Formula, Method, Remark, Thermochemical threshold at 0 K [eV]
gas-phase dissociative electron attachment e⁻ + Pd(allyl) → Pd⁻ + allyl, r2SCAN-D4//ωB97X-D3(BJ), not checked against measurements, 1.20